Computed values

Formula  Symmetry  System  Method  Remark  Result
SnPdBaSi2  I4mm  under +3% shear between [001] and [110]  r²SCAN  -  mean NN distance 2.723 angstrom; minimum first-shell coordination distance d_min of Sn 2.764 angstrom; largest Sn–ligand distance in the first coordination shell 2.814 angstrom
BaCF  C2/m  ε_biax = +2.4% in the (001) plane, all other strains zero  r²SCAN  -  mean NN distance 2.185 angstrom; minimum first-shell coordination distance d_min of Ba 2.650 angstrom; largest Ba–ligand distance in the first coordination shell 3.030 angstrom
AlW2C  P6_3/mmc  in the Ti2AlC lattice  r²SCAN  -  mean NN distance 2.313 angstrom; mean W-site bond distance (CN = 3) 2.139 angstrom
Ag6IrSc  Fm-3m  in the ScIrRh6 lattice  r²SCAN  -  mean NN distance 2.717 angstrom; mean Ag-site bond distance (CN = 12) 2.717 angstrom
Ag2CuPd3O6  P2/m  in the Pd3Ag2AuO6 lattice  r²SCAN  -  mean NN distance 2.030 angstrom; mean Cu-site bond distance (CN = 4) 1.956 angstrom
NbLa2AsO8  I-4m2  ε_biax = +2% in the (100) plane, all other strains zero  r²SCAN  -  mean NN distance 1.896 angstrom; minimum first-shell coordination distance d_min of Nb 1.853 angstrom; largest Nb–ligand distance in the first coordination shell 1.856 angstrom
lanthanum orthotantalate  I4_1/a  ε_biax = +3.6% in the (001) plane, all other strains zero  HSE  -  mean NN distance 1.983 angstrom; minimum first-shell coordination distance d_min of Ta 1.875 angstrom; largest Ta–ligand distance in the first coordination shell 1.875 angstrom
Pt3La  Pm-3m  in the LaSn3 lattice  r²SCAN  -  mean NN distance 3.393 angstrom; mean Pt-site bond distance (CN = 12) 3.393 angstrom
Sn5S2Te3  Cm  +2% biaxial strain in the (001) plane, other dimensions held  GGA-PBEsol  -  mean NN distance 2.896 angstrom; minimum first-shell coordination distance d_min of S 2.757 angstrom; largest S–ligand distance in the first coordination shell 3.136 angstrom
V3HfS3Se5  P3m1  in the HfSn3S3Se5 lattice  rVV10  -  mean NN distance 2.578 angstrom; mean V-site bond distance (CN = 6) 2.581 angstrom
AlSr  I4/mmm  in the BaAl lattice  r²SCAN  -  mean NN distance 3.174 angstrom; average distance from the Sr site to its first coordination shell 3.736 angstrom
Er2ScInO  P4/mmm  -  GGA-PBEsol  -  mean NN distance 2.476 angstrom
NiCo2Ge2  R3m  +1.6% [11-20] uniaxial strain, lateral dimensions fixed  r²SCAN  -  mean NN distance 2.352 angstrom; minimum first-shell coordination distance d_min of Ni 2.356 angstrom; largest Ni–ligand distance in the first coordination shell 2.994 angstrom
Al2SrP2  P6_3/mmc  in the SrAl2As2 lattice  r²SCAN  -  mean NN distance 2.646 angstrom; mean P-site bond distance (CN = 3) 2.522 angstrom
Al3GaBP5  R3m  ε_biax = +2% in the (0001) plane, all other strains zero  r²SCAN  -  mean NN distance 2.273 angstrom; minimum first-shell coordination distance d_min of P 1.962 angstrom; largest P–ligand distance in the first coordination shell 2.386 angstrom
GaBaLiSb2  I-4m2  in the LiBaInSb2 lattice  r²SCAN  -  mean NN distance 3.015 angstrom; mean Ga-site bond distance (CN = 8) 3.012 angstrom
ZnAuMg  Pm  in the MgRhZn lattice  GGA-PBEsol  -  mean NN distance 2.615 angstrom; average distance from the Au site to its first coordination shell 2.753 angstrom
AlBAs2  R3m  -3% [1-100] uniaxial strain, lateral dimensions fixed  r²SCAN  -  mean NN distance 2.160 angstrom; minimum first-shell coordination distance d_min of As 2.069 angstrom; largest As–ligand distance in the first coordination shell 2.449 angstrom
indium orthophosphate  Cmmm  under +5.4% shear between [010] and [100]  HSE  -  mean NN distance 1.763 angstrom; minimum first-shell coordination distance d_min of P 1.627 angstrom; largest P–ligand distance in the first coordination shell 1.816 angstrom
PbSiP2  I-42d  in the CdSiP2 lattice  r²SCAN  -  mean NN distance 2.295 angstrom; mean Pb-site bond distance (CN = 4) 2.705 angstrom
strontium monoxide  P6_3/mmc  in the BaO lattice  r²SCAN  -  mean NN distance 2.742 angstrom; mean Sr-site bond distance (CN = 6) 2.742 angstrom
Cs2HfBr2I4  C2/m  on the lattice of Tl2HfBr2I4  HSE  -  mean NN distance 2.979 angstrom; mean Cs-site bond distance (CN = 5) 3.933 angstrom
ordered HgS0.25Te0.75  Cm  -  r²SCAN  doubtful: two programs disagree under PBEsol  mean NN distance 2.699 angstrom; lattice constant a 15.06 angstrom
NaO2Cl  C2/c  +1% uniaxial strain along [001], other dimensions held  r²SCAN  -  mean NN distance 1.782 angstrom; minimum first-shell coordination distance d_min of Na 2.403 angstrom; largest Na–ligand distance in the first coordination shell 2.502 angstrom
CuZnAu4Cd2Ba2  C222  in the Ba2Cd2Au4ZnAg lattice  r²SCAN  -  mean NN distance 2.912 angstrom; mean Cu-site bond distance (CN = 8) 2.969 angstrom
CdTl4Sb4Te  R3m  on the lattice of CdTl4Sb4Se  r²SCAN  -  mean NN distance 2.839 angstrom; mean Te-site bond distance (CN = 4) 2.872 angstrom
AlIn3P3Sb  Pmm2  in the In3AlAs3Sb lattice  r²SCAN  -  mean NN distance 2.563 angstrom; mean P-site bond distance (CN = 4) 2.611 angstrom
B2AsN  P-4m2  +1.5% biaxial strain in the (001) plane, other dimensions held  HSE  -  mean NN distance 1.792 angstrom; minimum first-shell coordination distance d_min of B 1.728 angstrom; largest B–ligand distance in the first coordination shell 1.728 angstrom
MgHgBeS3  Imm2  -4.5% biaxial strain in the (001) plane, other dimensions held  HSE  -  mean NN distance 2.247 angstrom; minimum first-shell coordination distance d_min of Hg 2.472 angstrom; largest Hg–ligand distance in the first coordination shell 2.478 angstrom
Lu2YF3Br6  C2/m  +1% [001] uniaxial strain, lateral dimensions fixed  r2SCAN+D3(BJ)  -  mean NN distance 2.441 angstrom; minimum first-shell coordination distance d_min of F 2.122 angstrom; largest F–ligand distance in the first coordination shell 2.159 angstrom
AlIn2N3  I-4m2  ε_biax = +1.5% in the (001) plane, all other strains zero  r²SCAN  -  mean NN distance 2.060 angstrom; minimum first-shell coordination distance d_min of N 1.956 angstrom; largest N–ligand distance in the first coordination shell 2.174 angstrom
AgSn2Te3  Immm  +3% uniaxial strain along [010], other dimensions held  r²SCAN  -  mean NN distance 3.063 angstrom; minimum first-shell coordination distance d_min of Ag 3.018 angstrom; largest Ag–ligand distance in the first coordination shell 3.171 angstrom